Computed values

HSEsol run on chromium tungsten boride (CrWB₄) (P6/mmm, hexagonal) finished: density of states within about 0.4 eV of the Fermi level = 0.243 states/eV per atom, spin polarisation near the Fermi level = 11.63 %, largest spin moment on one atom = 2.494 μB
PBEsol run on BaAg2MnO4 (I222) finished: volume = 14.6 Å³ per atom
PBEsol+DMFT run on CuAl2-type iron digermanide, -1.5% [001] uniaxial strain finished: largest lasting moment of a d shell in the paramagnet = 0.934 μB, largest instantaneous moment of a d shell = 1.893 μB, mass enhancement of the quasiparticles = 2.665
r²SCAN+D3(BJ) run on Al₄S₂Se₃Te (Pm, monoclinic) finished: median energy of the optical transitions = 5.723 eV